Calculated properties

Formula & Symmetry & Case & Theory & Remark & E_surf [J/m²] \\
\hline
ordered Cd₀.₂Hg₀.₈Te(1 0 0) surface & Imm2 & d_slab = 9.2 Å & PBEsol & doubtful: the cells may differ in a second way, such as a distortion that only some of them made, so their differences needn't come from the stated change & 0.19 \\
Ag4 Al1 Cu3(112̄0) surface & R3m & d_slab = 7.0 Å & HSE06 & doubtful: it includes the strain energy of another functional's geometry & 0.96 \\
Pd5Ni & P4/mmm & (110) surface, 5.8 Å film & PET-OMat-S (machine-learned potential) & - & 1.57 \\
TiRh5Ga4 & P4/mmm & (110) surface, 4.2 Å film & PET-OMAD-S (machine-learned potential) & - & 1.60 \\